Relaxed structures from a DFT study of Nb on Al's site in GaAl7N8 (Cm)

They can include metastable forms and reference structures, such as a clean host or a free molecule. Learned potentials proposed many of the starting structures, and made any amorphous part.

A periodic cell (Al27Ga4N32Nb, charge -2, net moment 2 μB), relaxed in HSE06 with forces of up to 0.27 eV/Å left:
64
Lattice="-5.0094 -6.2314 -5.3961 5.0094 -6.2314 5.3961 -5.0098 -6.2314 5.3975" pbc="T T T"
Al -5.051 -7.794 -2.671
N -4.403 -9.359 -1.842
Al -2.509 -9.35 -1.791
Al -2.525 -6.246 -1.777
Al -2.211 -3.067 -1.803
N -4.393 -6.361 -1.738
N -6.916 -12.481 0.025
Ga -0.044 -12.462 0.021
N -1.929 -9.353 0.01
Al -0.017 -9.353 0.028
N -6.968 -9.343 0.015
Ga -5.019 -9.339 -0.001
N -1.963 -6.229 0.02
Ga -0.027 -6.231 -0.025
N -1.826 -3.134 0.041
N 0.643 -10.891 0.805
N -4.428 -10.957 0.883
Al -7.516 -10.916 0.909
Al -2.532 -10.923 0.899
N -4.386 -7.763 0.911
Al -2.513 -7.794 0.915
N 0.606 -7.785 0.884
Al -2.506 -4.665 0.93
N 0.574 -4.682 0.95
N 0.566 -1.555 0.964
Al -5.027 -14.055 2.674
N -1.945 -14.051 2.708
N -6.917 -14.021 2.734
N -2.077 -10.962 2.674
N -6.867 -10.941 2.704
Al -4.944 -10.928 2.689
Al -4.925 -7.771 2.693
N -1.929 -7.767 2.717
Al -0.018 -7.716 2.664
N -1.917 -4.665 2.739
Al -0.032 -4.664 2.717
Nb 0.122 -10.554 2.968
N 1.041 -8.989 3.438
N -4.413 -12.504 3.549
N -4.445 -15.576 3.614
Al -2.549 -15.584 3.618
Al -2.513 -12.482 3.603
N -4.428 -9.35 3.604
Al -2.417 -9.398 3.646
Al 2.481 -6.26 3.594
N -4.379 -6.247 3.603
Al -2.504 -6.226 3.631
N 0.573 -6.187 3.594
Ga -0.171 -9.516 5.33
N -1.936 -12.464 5.416
Al -0.016 -12.414 5.396
Al -4.922 -9.345 5.435
Al -0.008 -6.283 5.392
N 3.01 -6.263 5.395
N -2.192 -9.334 5.535
Al -2.5 -14.018 6.326
N 0.562 -7.841 6.28
Al 2.464 -7.842 6.287
N 0.637 -10.981 6.44
Al -2.556 -10.937 6.354
Al -2.56 -7.757 6.364
N -1.771 -13.946 8.063
N -1.915 -10.919 8.138
Al -0.009 -10.926 8.158

A periodic cell (Al27Ga4N32Nb, charge -4), relaxed in HSE06 with forces of up to 0.17 eV/Å left:
64
Lattice="-5.0094 -6.2314 -5.3961 5.0094 -6.2314 5.3961 -5.0098 -6.2314 5.3975" pbc="T T T"
Al -5.035 -7.647 -2.782
N -4.441 -9.332 -1.939
Al -2.575 -9.308 -1.884
Al -2.507 -6.223 -1.774
Al -2.45 -3.132 -1.769
N -4.348 -6.349 -1.64
Ga -4.874 -9.285 -0.06
N -2.101 -9.21 -0.12
N -6.789 -9.267 -0.036
Al -5.001 -6.23 0.047
N -1.943 -6.201 0.043
Ga -0.006 -6.224 0.001
Al 0.01 -3.136 0.014
Al -0.134 -9.363 0.139
N -1.886 -3.144 0.057
Ga -0.18 -12.431 0.217
Al -7.123 -10.884 0.9
N -4.416 -10.916 0.872
Al -2.291 -10.893 0.866
Al -2.549 -7.755 0.923
N 0.656 -7.751 0.861
Al -2.533 -4.673 0.948
N 0.605 -4.656 0.91
N 0.682 -1.693 0.882
N -4.414 -7.727 1.007
Nb 0.055 -10.885 2.19
Al -0.064 -7.999 2.602
N -1.949 -14.052 2.709
N -6.916 -13.991 2.674
Al -5.036 -14.038 2.741
Al -4.854 -10.916 2.697
N -1.978 -7.763 2.725
N -1.953 -4.669 2.738
Al -0.047 -4.681 2.68
N -6.773 -10.918 2.77
N -2.184 -10.922 2.76
Al -5.018 -7.76 2.769
N 0.509 -6.273 3.473
Al 2.387 -6.279 3.512
N -4.404 -12.504 3.585
Al -2.506 -12.49 3.607
N -4.44 -9.325 3.625
Al -2.53 -9.345 3.59
N -4.478 -15.574 3.652
Al -2.554 -15.582 3.659
N 0.734 -9.263 3.713
N -4.45 -6.224 3.685
Al -2.532 -6.221 3.671
Al 0.162 -6.276 5.342
N 2.736 -6.347 5.289
N -1.894 -12.457 5.414
N -1.936 -9.36 5.391
Ga 0.002 -9.374 5.419
N -1.765 -6.274 5.386
N -3.857 -16.919 6.092
Al -2.486 -14.041 6.283
Al -2.516 -10.907 6.286
Al -2.477 -7.773 6.275
Al 2.441 -7.828 6.318
N 0.59 -10.943 6.402
N 0.57 -7.808 6.384
N -1.894 -14.04 8.076
N -1.938 -10.915 8.086
Al -0.033 -10.915 8.194

A periodic cell (Al27Ga4N32Nb, charge -3, net moment 5 μB), relaxed in HSE06 with forces of up to 0.13 eV/Å left:
64
Lattice="-5.0094 -6.2314 -5.3961 5.0094 -6.2314 5.3961 -5.0098 -6.2314 5.3975" pbc="T T T"
Al -5.022 -7.713 -2.707
N -4.401 -9.345 -1.892
Al -2.513 -9.325 -1.84
Al -2.421 -6.229 -1.796
Al -2.374 -3.119 -1.793
N -4.232 -6.405 -1.692
N -6.917 -9.32 -0.012
Ga -4.988 -9.305 -0.047
N -1.946 -9.321 -0.049
N -1.915 -6.219 0.039
Ga 0.012 -6.244 0.019
N -1.862 -3.127 0.047
Al 0.021 -3.099 0.027
Ga -0.029 -12.423 0.097
Al -0.014 -9.377 0.073
N -4.442 -10.934 0.811
Al -7.392 -10.908 0.911
Al -2.528 -10.903 0.858
Al -2.517 -7.782 0.904
N 0.631 -7.817 0.917
N -4.397 -7.744 0.935
Al -2.497 -4.67 0.926
N 0.623 -4.643 0.919
N 0.633 -1.589 0.922
N -1.936 -14.066 2.706
N -6.873 -14.027 2.68
Al -4.999 -14.049 2.695
N -6.775 -10.912 2.709
Al -4.78 -10.909 2.689
N -2.486 -10.893 2.694
Nb -0.288 -10.9 2.692
Al -0.015 -7.874 2.685
Al -4.995 -7.754 2.708
N -1.937 -7.749 2.708
N -1.905 -4.668 2.723
Al -0.006 -4.673 2.693
N 0.573 -6.236 3.541
N -4.438 -15.583 3.614
Al -2.541 -15.592 3.618
N -4.421 -12.537 3.6
Al -2.506 -12.489 3.605
N -4.461 -9.277 3.64
Al -2.537 -9.311 3.609
Al 2.47 -6.256 3.552
N -4.406 -6.223 3.589
Al -2.518 -6.215 3.621
N 0.826 -9.18 3.653
Ga -0.011 -9.417 5.324
N 3.003 -6.258 5.343
N -1.923 -12.482 5.426
Al 0.005 -12.419 5.354
N -1.981 -9.327 5.424
N -1.862 -6.258 5.387
Al 0.025 -6.269 5.354
N -4.189 -17.096 6.133
Al -2.496 -14.034 6.311
Al -2.497 -10.908 6.291
Al -2.495 -7.769 6.311
N 0.606 -7.777 6.32
Al 2.486 -7.803 6.298
N 0.63 -10.939 6.366
N -1.858 -14.004 8.074
N -1.908 -10.909 8.09
Al -0.003 -10.909 8.131

A periodic cell (Al27Ga4N32Nb, charge -2), relaxed in HSE06 with forces of up to 0.12 eV/Å left:
64
Lattice="-5.0094 -6.2314 -5.3961 5.0094 -6.2314 5.3961 -5.0098 -6.2314 5.3975" pbc="T T T"
Al -5.058 -7.851 -2.679
N -4.411 -9.403 -1.852
Al -2.522 -9.333 -1.811
Al -2.588 -6.218 -1.823
N -4.435 -6.526 -1.617
Ga -5.021 -9.355 -0.006
N -6.959 -9.344 -0.015
N -1.945 -9.331 -0.014
N -1.954 -6.232 -0.001
Ga -0.02 -6.228 -0.014
N -1.889 -3.112 0.027
Al 0.003 -3.118 0.006
Al -7.549 -10.927 0.903
N -4.383 -10.935 0.911
Al -2.475 -10.9 0.934
Al -2.531 -7.784 0.895
N 0.581 -7.827 0.918
Al -2.541 -4.675 0.862
N 0.596 -4.647 0.922
N 0.577 -1.581 0.928
N -4.413 -7.8 0.966
N -6.907 -14.017 2.705
Al -5.023 -13.983 2.698
N -1.938 -14.046 2.695
N -6.857 -10.863 2.7
Al -4.995 -10.899 2.702
N -1.912 -10.905 2.706
Nb 0.526 -10.919 2.701
Al -5.018 -7.818 2.714
N -1.926 -7.781 2.692
Al -0.038 -7.747 2.704
N -1.944 -4.673 2.683
Al -0.043 -4.678 2.684
N -4.445 -15.549 3.545
N -4.407 -6.253 3.521
Al -2.55 -15.585 3.596
N -4.371 -12.459 3.573
Al -2.451 -12.446 3.593
Al -2.482 -9.369 3.588
N -4.4 -9.344 3.621
Al 2.512 -9.332 3.618
Al -2.518 -6.231 3.595
N 0.569 -6.19 3.577
Al 2.466 -6.234 3.582
N 0.671 -9.086 3.713
Al -5.057 -15.552 5.336
Ga 4.954 -6.25 5.348
N -1.952 -12.474 5.437
N -2 -9.328 5.426
Ga -0.058 -9.313 5.434
N -1.886 -6.241 5.375
Al 0.006 -6.222 5.39
N 3.011 -6.244 5.381
Al -0.053 -12.517 5.458
N -4.378 -17.096 5.985
Al -2.533 -14.055 6.32
Al -2.524 -10.905 6.311
N 0.572 -10.939 6.311
Al 2.48 -7.798 6.3
Al -2.539 -7.733 6.331
N 0.597 -7.73 6.339
N -1.894 -14.003 8.1
N -1.914 -10.905 8.105
Al -0.016 -10.905 8.1

A periodic cell (Al27Ga4N32Nb, charge -1, net moment 1 μB), relaxed in HSE06:
64
Lattice="-5.0094 -6.2314 -5.3961 5.0094 -6.2314 5.3961 -5.0098 -6.2314 5.3975" pbc="T T T"
Al -5.049 -7.836 -2.674
N -4.403 -9.388 -1.847
Al -2.514 -9.348 -1.814
Al -2.544 -6.275 -1.806
N -4.401 -6.476 -1.618
N -6.955 -9.339 -0.013
Ga -5.016 -9.346 -0.008
N -1.942 -9.337 -0.014
N -1.953 -6.232 0.007
Ga -0.015 -6.225 0.002
N -1.896 -3.113 0.029
Al 0.001 -3.113 0.016
Al -7.514 -10.93 0.861
N -4.418 -10.932 0.923
Al -2.504 -10.903 0.928
Al -2.523 -7.79 0.905
N 0.588 -7.825 0.922
Al -2.526 -4.674 0.891
N 0.599 -4.642 0.926
N 0.582 -1.57 0.932
N -4.407 -7.794 0.964
N -6.904 -14.03 2.694
Al -5.016 -13.993 2.693
N -1.929 -14.032 2.704
Nb 0.425 -10.964 2.65
N -6.961 -10.879 2.715
Al -5.031 -10.899 2.709
N -1.927 -10.911 2.695
Al -5.014 -7.806 2.715
N -1.921 -7.794 2.698
Al -0.031 -7.756 2.711
N -1.932 -4.672 2.696
Al -0.031 -4.675 2.693
N -4.435 -15.552 3.549
N -4.4 -6.245 3.53
Al -2.539 -15.579 3.593
N -4.403 -12.455 3.573
Al -2.481 -12.444 3.587
Al -2.5 -9.374 3.584
N -4.428 -9.347 3.619
Al 2.521 -9.297 3.629
Al -2.509 -6.239 3.59
N 0.577 -6.197 3.581
Al 2.473 -6.226 3.579
N 0.67 -9.138 3.689
Al -5.054 -15.535 5.33
Ga 4.959 -6.244 5.35
N -1.945 -12.469 5.421
N -1.993 -9.335 5.412
Ga -0.05 -9.312 5.43
N -1.888 -6.247 5.376
Al 0.009 -6.228 5.387
N 3.017 -6.234 5.38
Al -0.045 -12.509 5.471
N -4.36 -17.075 6.018
Al -2.526 -14.037 6.308
Al -2.521 -10.905 6.306
N 0.585 -10.934 6.31
Al -2.534 -7.754 6.315
Al 2.49 -7.788 6.307
N 0.606 -7.732 6.335
N -1.895 -14.001 8.092
N -1.907 -10.907 8.097
Al -0.009 -10.903 8.095

A periodic cell (Al27Ga4N32Nb, charge +2), relaxed in DD-RSH-CAM:
64
Lattice="-5.0094 -6.2314 -5.3961 5.0094 -6.2314 5.3961 -5.0098 -6.2314 5.3975" pbc="T T T"
Al -5.021 -7.86 -2.714
Al -7.522 -9.356 -1.81
N -4.379 -9.357 -1.832
Al -2.485 -9.354 -1.813
N -4.4 -6.275 -1.777
Al -2.438 -6.261 -1.786
Al -2.413 -3.088 -1.783
N -6.967 -9.343 -0.007
Ga -5.013 -9.344 -0.007
N -1.902 -9.348 0
N -1.953 -6.235 0.006
Ga -0.001 -6.22 0.009
N -1.9 -3.112 0.011
Al 0.007 -3.127 0.013
Al -5.02 -6.25 0.072
Al -2.538 -10.9 0.845
Al -7.439 -10.908 0.873
N -4.41 -10.935 0.924
N 0.627 -10.874 0.869
N -4.392 -7.772 0.926
Al -2.503 -7.794 0.906
N 0.611 -7.823 0.921
Al -2.497 -4.671 0.909
N 0.614 -4.644 0.925
N 0.612 -1.584 0.921
N -6.902 -14.022 2.699
Al -5.003 -14.016 2.695
N -1.897 -14.021 2.702
N -6.952 -10.909 2.703
Al -5.012 -10.907 2.701
N -1.892 -10.898 2.701
Nb 0.051 -10.898 2.699
Al -5.004 -7.787 2.694
N -1.898 -7.795 2.702
Al -0.012 -7.723 2.681
N -1.897 -4.669 2.699
Al 0.002 -4.671 2.701
N -4.38 -6.232 3.546
N -4.414 -15.575 3.581
N -4.397 -12.459 3.562
Al -2.522 -12.513 3.627
N -4.432 -9.349 3.6
Al -2.549 -9.294 3.623
N 0.64 -9.3 3.584
Al -2.485 -6.222 3.589
N 0.596 -6.222 3.6
Al 2.496 -6.224 3.58
Al -5.02 -15.527 5.346
Ga -5.034 -6.292 5.337
N -1.904 -12.465 5.4
N -1.959 -9.346 5.396
N -1.903 -6.236 5.394
Al 0.005 -6.233 5.394
N 3.052 -6.23 5.392
Ga -0.025 -9.331 5.475
Al -2.503 -14.025 6.306
Al -2.509 -10.909 6.31
N 0.613 -10.936 6.31
Al -2.503 -7.78 6.306
Al 2.506 -7.79 6.303
N 0.617 -7.748 6.319
N -1.895 -14.011 8.097
N -1.894 -10.909 8.094
Al 0.001 -10.907 8.097

A periodic cell (Al27Ga4N32Nb, charge +1, net moment 1 μB), relaxed in DD-RSH-CAM:
64
Lattice="-5.0094 -6.2314 -5.3961 5.0094 -6.2314 5.3961 -5.0098 -6.2314 5.3975" pbc="T T T"
Al -5.025 -7.866 -2.708
N -4.379 -9.372 -1.837
Al -2.487 -9.359 -1.809
Al -2.462 -6.278 -1.777
Al -2.434 -3.07 -1.776
N -4.401 -6.361 -1.737
N -1.91 -9.351 0.001
N -6.954 -9.336 -0.013
Ga -5.007 -9.347 -0.007
N -1.952 -6.237 0.012
Ga -0.001 -6.223 0.006
N -1.895 -3.111 0.017
Al 0.009 -3.118 0.011
Al -5.021 -6.266 0.068
N 0.658 -10.852 0.802
Al -7.464 -10.905 0.856
N -4.416 -10.936 0.927
Al -2.522 -10.906 0.893
N -4.389 -7.78 0.938
Al -2.502 -7.8 0.911
N 0.608 -7.82 0.917
Al -2.501 -4.671 0.905
N 0.615 -4.64 0.922
N 0.61 -1.578 0.921
N -6.903 -14.028 2.697
Al -5.005 -14.015 2.692
N -1.904 -14.024 2.702
N -6.988 -10.911 2.706
Al -5.026 -10.908 2.703
N -1.936 -10.909 2.712
Nb 0.135 -10.92 2.737
Al -5.002 -7.788 2.702
N -1.904 -7.798 2.704
Al -0.013 -7.723 2.686
N -1.902 -4.67 2.697
Al -0.001 -4.672 2.697
N -4.38 -6.231 3.54
N -4.416 -15.57 3.569
Al -2.516 -15.582 3.586
N -4.409 -12.461 3.561
Al -2.52 -12.485 3.613
N -4.44 -9.35 3.602
Al -2.537 -9.335 3.609
N 0.667 -9.218 3.595
Al -2.488 -6.23 3.589
N 0.597 -6.207 3.595
Al 2.498 -6.22 3.584
Al -5.02 -15.544 5.348
N -1.91 -12.467 5.404
N -1.959 -9.344 5.397
Ga -0.017 -9.32 5.44
Ga -5.025 -6.251 5.351
N -1.894 -6.24 5.389
Al 0.01 -6.229 5.391
N 3.051 -6.227 5.392
Al -2.506 -14.025 6.305
Al -2.504 -10.907 6.305
N 0.61 -10.936 6.297
Al -2.504 -7.78 6.302
Al 2.508 -7.785 6.305
N 0.619 -7.742 6.321
N -1.887 -14.002 8.094
N -1.89 -10.909 8.092
Al 0.005 -10.905 8.089

A periodic cell (Al27Ga4N32Nb, net moment 2 μB), relaxed in DD-RSH-CAM:
64
Lattice="-5.0094 -6.2314 -5.3961 5.0094 -6.2314 5.3961 -5.0098 -6.2314 5.3975" pbc="T T T"
Al -5.02 -7.845 -2.685
N -4.381 -9.381 -1.843
Al -2.491 -9.358 -1.813
Al -2.491 -6.289 -1.767
Al -2.454 -3.059 -1.765
N -4.366 -6.42 -1.687
N -6.948 -9.331 -0.017
Ga -5.002 -9.345 -0.011
N -1.915 -9.348 -0.008
Al -5.019 -6.274 0.05
N -1.94 -6.236 0.022
Ga 0.003 -6.23 0.011
N -1.887 -3.111 0.028
Al 0.011 -3.116 0.019
Al -7.481 -10.907 0.839
N -4.426 -10.935 0.924
Al -2.519 -10.902 0.912
N -4.388 -7.787 0.947
Al -2.502 -7.8 0.914
N 0.606 -7.834 0.925
Al -2.506 -4.672 0.903
N 0.617 -4.643 0.925
N 0.606 -1.575 0.927
N -6.897 -14.032 2.694
Al -5.005 -14.007 2.696
N -1.905 -14.021 2.704
N -7.011 -10.908 2.704
Al -5.032 -10.909 2.706
N -1.976 -10.901 2.701
Nb 0.234 -10.896 2.702
Al -5.004 -7.796 2.7
N -1.903 -7.797 2.706
Al -0.011 -7.737 2.707
N -1.908 -4.669 2.699
Al -0.007 -4.671 2.695
N -4.381 -6.243 3.525
N -4.417 -15.564 3.556
Al -2.519 -15.574 3.585
N -4.412 -12.461 3.57
Al -2.5 -12.455 3.595
Al -2.528 -9.355 3.593
N -4.448 -9.35 3.61
Al -2.492 -6.235 3.588
N 0.593 -6.198 3.591
Al 2.492 -6.221 3.582
N 0.686 -9.157 3.668
Al -5.022 -15.557 5.339
N -1.915 -12.468 5.406
N -1.971 -9.343 5.4
Ga -0.023 -9.311 5.442
N -1.888 -6.246 5.384
Al 0.013 -6.23 5.391
N 3.038 -6.23 5.386
N -4.342 -17.102 6.1
Al -2.507 -14.027 6.303
Al -2.502 -10.908 6.302
N 0.606 -10.938 6.3
Al -2.509 -7.779 6.303
Al 2.506 -7.783 6.309
N 0.619 -7.732 6.337
N -1.885 -14 8.09
N -1.889 -10.91 8.091
Al 0.007 -10.908 8.086
Ga -0.024 -12.484 10.736

A periodic cell (Al27Ga4N32Nb, charge -1, net moment 3 μB), relaxed in DD-RSH-CAM with forces of up to 0.13 eV/Å left:
64
Lattice="-5.0094 -6.2314 -5.3961 5.0094 -6.2314 5.3961 -5.0098 -6.2314 5.3975" pbc="T T T"
Al -5.027 -7.754 -2.718
N -4.395 -9.357 -1.863
Al -2.509 -9.345 -1.817
Al -2.49 -6.276 -1.759
N -4.33 -6.434 -1.615
N -6.935 -9.312 -0.023
Ga -4.999 -9.321 -0.028
N -1.921 -9.345 -0.006
N -1.938 -6.232 0.038
Ga -0.002 -6.226 0.017
N -1.908 -3.118 0.022
Al -0.008 -3.127 0.014
Ga -0.038 -12.462 0.065
Al -5.012 -6.27 0.073
Al -7.457 -10.894 0.838
N -4.446 -10.93 0.903
Al -2.541 -10.909 0.907
Al -2.508 -7.798 0.925
N 0.603 -7.82 0.922
Al -2.518 -4.671 0.914
N 0.613 -4.645 0.924
N 0.635 -1.635 0.903
N -4.39 -7.786 0.976
Nb 0.056 -11.042 2.6
N -6.9 -14.025 2.695
Al -5.015 -14.007 2.682
N -1.931 -14.031 2.699
N -6.982 -10.917 2.698
Al -5.023 -10.905 2.696
N -2.098 -10.882 2.714
Al -5.025 -7.792 2.728
N -1.914 -7.791 2.716
Al -0.011 -7.761 2.715
N -1.919 -4.67 2.707
Al -0.016 -4.662 2.695
Al -2.524 -15.573 3.587
N -4.425 -15.548 3.551
N -4.431 -12.467 3.571
Al -2.519 -12.466 3.588
N -4.468 -9.351 3.615
Al -2.558 -9.336 3.606
Al 2.512 -9.319 3.615
N 0.663 -9.196 3.647
N -4.409 -6.247 3.561
Al -2.519 -6.231 3.604
N 0.582 -6.198 3.578
Al 2.481 -6.228 3.576
Al -5.017 -15.535 5.329
N -1.917 -12.464 5.402
N -1.963 -9.35 5.398
Ga -0.013 -9.332 5.415
N -1.889 -6.249 5.386
Al 0.006 -6.232 5.377
N 2.999 -6.234 5.371
N -4.278 -17.035 6.043
Al -2.51 -14.022 6.301
Al -2.505 -10.906 6.301
N 0.6 -10.939 6.332
Al -2.503 -7.789 6.301
Al 2.488 -7.784 6.303
N 0.604 -7.734 6.325
N -1.905 -14.011 8.088
N -1.903 -10.906 8.094
Al -0.002 -10.909 8.117

A periodic cell (Al27Ga4N32Nb, charge -2, net moment 2 μB), relaxed in DD-RSH-CAM:
64
Lattice="-5.0094 -6.2314 -5.3961 5.0094 -6.2314 5.3961 -5.0098 -6.2314 5.3975" pbc="T T T"
Al -5.047 -7.798 -2.67
N -4.401 -9.361 -1.84
Al -2.508 -9.35 -1.793
Al -2.523 -6.247 -1.777
Al -2.224 -3.069 -1.803
N -4.389 -6.374 -1.732
N -6.916 -12.481 0.024
Ga -0.04 -12.462 0.019
N -1.928 -9.354 0.009
Al -0.014 -9.352 0.022
N -6.966 -9.342 0.013
Ga -5.016 -9.339 0
N -1.96 -6.229 0.02
Ga -0.024 -6.23 -0.025
N -1.833 -3.132 0.043
N 0.648 -10.887 0.79
N -4.427 -10.957 0.884
Al -7.516 -10.914 0.908
Al -2.533 -10.925 0.904
N -4.387 -7.762 0.916
Al -2.515 -7.793 0.914
N 0.603 -7.786 0.885
Al -2.508 -4.669 0.931
N 0.574 -4.679 0.951
N 0.563 -1.557 0.963
N -1.942 -14.053 2.71
N -6.915 -14.022 2.732
Al -5.026 -14.05 2.674
N -2.087 -10.959 2.679
N -6.863 -10.939 2.704
Al -4.941 -10.93 2.689
Al -4.93 -7.772 2.694
N -1.922 -7.765 2.714
Al -0.011 -7.717 2.665
N -1.912 -4.666 2.738
Al -0.028 -4.662 2.718
Nb 0.124 -10.563 2.954
N 1.03 -8.993 3.444
N -4.412 -12.504 3.55
N -4.444 -15.574 3.609
Al -2.548 -15.585 3.618
Al -2.513 -12.481 3.603
N -4.43 -9.351 3.606
Al -2.418 -9.395 3.65
Al 2.483 -6.258 3.595
N -4.38 -6.249 3.599
Al -2.506 -6.228 3.629
N 0.574 -6.188 3.593
Ga -0.17 -9.512 5.337
N -1.937 -12.466 5.419
Al -0.013 -12.413 5.397
Al -4.929 -9.345 5.436
Al -0.007 -6.279 5.394
N 3.011 -6.261 5.393
N -2.189 -9.33 5.538
Al -2.504 -14.021 6.325
N 0.561 -7.836 6.283
Al 2.462 -7.835 6.29
N 0.637 -10.978 6.44
Al -2.557 -10.933 6.354
Al -2.565 -7.758 6.364
N -1.777 -13.95 8.064
N -1.913 -10.92 8.137
Al -0.006 -10.927 8.156

A periodic cell (Al27Ga4N32Nb, charge -3, net moment 5 μB), relaxed in DD-RSH-CAM with forces of up to 0.12 eV/Å left:
64
Lattice="-5.0094 -6.2314 -5.3961 5.0094 -6.2314 5.3961 -5.0098 -6.2314 5.3975" pbc="T T T"
Al -5.019 -7.718 -2.706
N -4.399 -9.348 -1.892
Al -2.512 -9.327 -1.84
Al -2.426 -6.232 -1.794
Al -2.379 -3.116 -1.792
N -4.234 -6.416 -1.686
N -6.918 -9.32 -0.012
Ga -4.987 -9.308 -0.045
N -1.947 -9.324 -0.048
N -1.916 -6.22 0.04
Ga 0.013 -6.245 0.018
N -1.862 -3.126 0.048
Al 0.021 -3.099 0.027
Ga -0.025 -12.424 0.092
Al -0.011 -9.376 0.069
N -4.442 -10.937 0.815
Al -7.398 -10.906 0.909
Al -2.532 -10.904 0.862
Al -2.517 -7.783 0.905
N 0.632 -7.818 0.918
N -4.396 -7.746 0.939
Al -2.496 -4.671 0.926
N 0.624 -4.641 0.919
N 0.634 -1.591 0.923
N -1.934 -14.064 2.707
N -6.873 -14.028 2.68
Al -5 -14.046 2.694
N -6.783 -10.912 2.709
Al -4.785 -10.909 2.69
N -2.486 -10.893 2.696
Nb -0.284 -10.9 2.692
Al -0.011 -7.87 2.686
Al -4.996 -7.755 2.708
N -1.935 -7.751 2.71
N -1.903 -4.668 2.722
Al -0.005 -4.673 2.692
N 0.574 -6.232 3.543
N -4.437 -15.581 3.609
Al -2.54 -15.59 3.617
N -4.422 -12.536 3.597
Al -2.51 -12.487 3.603
N -4.462 -9.277 3.64
Al -2.541 -9.314 3.608
Al 2.471 -6.254 3.554
N -4.404 -6.224 3.583
Al -2.516 -6.216 3.619
N 0.825 -9.171 3.655
Ga -0.007 -9.412 5.327
N 3.003 -6.256 5.343
N -1.924 -12.482 5.425
Al 0.007 -12.422 5.356
N -1.981 -9.326 5.422
N -1.863 -6.258 5.387
Al 0.024 -6.267 5.356
N -4.191 -17.093 6.125
Al -2.495 -14.034 6.31
Al -2.497 -10.907 6.29
Al -2.495 -7.771 6.311
N 0.607 -7.773 6.322
Al 2.487 -7.8 6.299
N 0.632 -10.94 6.364
N -1.858 -14.002 8.074
N -1.906 -10.909 8.089
Al 0 -10.909 8.128

A periodic cell (Al27Ga4N32Nb, charge -4), relaxed in DD-RSH-CAM with forces of up to 0.46 eV/Å left:
64
Lattice="-5.0094 -6.2314 -5.3961 5.0094 -6.2314 5.3961 -5.0098 -6.2314 5.3975" pbc="T T T"
Al -5.037 -7.644 -2.777
N -4.44 -9.332 -1.94
Al -2.575 -9.307 -1.88
Al -2.511 -6.224 -1.775
Al -2.452 -3.13 -1.771
N -4.347 -6.351 -1.639
Ga -4.875 -9.289 -0.056
N -2.1 -9.215 -0.117
N -6.797 -9.272 -0.037
Al -5.003 -6.233 0.044
N -1.948 -6.202 0.042
Ga -0.006 -6.226 0.004
Al 0.008 -3.134 0.015
Al -0.128 -9.363 0.137
N -1.888 -3.144 0.055
Ga -0.166 -12.434 0.212
Al -7.132 -10.887 0.901
N -4.416 -10.922 0.876
Al -2.287 -10.896 0.878
Al -2.55 -7.758 0.92
N 0.657 -7.757 0.868
Al -2.53 -4.673 0.945
N 0.609 -4.652 0.911
N 0.679 -1.691 0.885
N -4.412 -7.725 1.008
Nb 0.044 -10.882 2.18
Al -0.061 -7.993 2.609
N -1.952 -14.052 2.709
N -6.915 -13.993 2.674
Al -5.037 -14.041 2.739
Al -4.857 -10.914 2.698
N -1.976 -7.765 2.723
N -1.95 -4.669 2.734
Al -0.043 -4.679 2.681
N -6.776 -10.918 2.769
N -2.192 -10.92 2.77
Al -5.018 -7.76 2.768
N 0.513 -6.266 3.479
Al 2.39 -6.28 3.515
N -4.474 -15.576 3.649
N -4.408 -12.505 3.582
Al -2.51 -12.489 3.605
N -4.441 -9.323 3.627
Al -2.534 -9.344 3.592
Al -2.551 -15.583 3.654
N 0.735 -9.258 3.706
N -4.445 -6.223 3.677
Al -2.528 -6.222 3.664
Al 0.154 -6.273 5.344
N 2.753 -6.346 5.289
N -1.897 -12.458 5.412
N -1.94 -9.358 5.393
Ga 0.003 -9.372 5.417
N -1.77 -6.274 5.382
N -3.863 -16.924 6.099
Al -2.484 -14.041 6.283
Al -2.513 -10.907 6.287
Al -2.478 -7.773 6.277
Al 2.443 -7.826 6.315
N 0.593 -10.947 6.398
N 0.575 -7.801 6.385
N -1.892 -14.038 8.075
N -1.938 -10.913 8.087
Al -0.032 -10.914 8.19

A periodic cell (Al27Ga4N32Nb, charge -2), relaxed in DD-RSH-CAM with forces of up to 0.12 eV/Å left:
64
Lattice="-5.0094 -6.2314 -5.3961 5.0094 -6.2314 5.3961 -5.0098 -6.2314 5.3975" pbc="T T T"
Al -5.056 -7.85 -2.676
N -4.409 -9.404 -1.854
Al -2.522 -9.334 -1.812
Al -2.588 -6.221 -1.82
N -4.429 -6.531 -1.614
Ga -5.019 -9.353 -0.007
N -6.96 -9.34 -0.016
N -1.944 -9.332 -0.015
N -1.956 -6.232 0.002
Ga -0.018 -6.229 -0.012
N -1.891 -3.112 0.029
Al 0.002 -3.117 0.009
Al -7.547 -10.925 0.898
N -4.389 -10.936 0.911
Al -2.482 -10.901 0.933
Al -2.53 -7.784 0.897
N 0.582 -7.829 0.919
Al -2.539 -4.676 0.866
N 0.597 -4.645 0.923
N 0.578 -1.582 0.93
N -4.411 -7.798 0.969
N -6.907 -14.018 2.703
Al -5.023 -13.984 2.697
N -1.937 -14.045 2.695
N -6.862 -10.862 2.7
Al -4.997 -10.899 2.701
N -1.935 -10.905 2.705
Nb 0.529 -10.921 2.701
Al -5.017 -7.814 2.713
N -1.924 -7.783 2.693
Al -0.036 -7.75 2.706
N -1.942 -4.672 2.685
Al -0.04 -4.677 2.686
N -4.445 -15.549 3.545
N -4.406 -6.252 3.519
Al -2.551 -15.583 3.596
N -4.377 -12.461 3.571
Al -2.457 -12.446 3.591
Al -2.489 -9.369 3.588
N -4.407 -9.342 3.622
Al 2.516 -9.328 3.619
Al -2.518 -6.232 3.593
N 0.569 -6.19 3.577
Al 2.466 -6.233 3.582
N 0.679 -9.084 3.71
Al -5.055 -15.556 5.337
Ga 4.959 -6.247 5.349
N -1.951 -12.473 5.435
N -1.999 -9.329 5.424
Ga -0.053 -9.313 5.43
N -1.888 -6.243 5.375
Al 0.005 -6.224 5.39
N 3.011 -6.243 5.38
Al -0.05 -12.519 5.455
N -4.37 -17.093 5.985
Al -2.532 -14.052 6.318
Al -2.523 -10.904 6.31
N 0.574 -10.941 6.312
Al 2.48 -7.795 6.302
Al -2.539 -7.738 6.329
N 0.598 -7.729 6.341
N -1.893 -14.001 8.098
N -1.913 -10.905 8.104
Al -0.015 -10.905 8.098
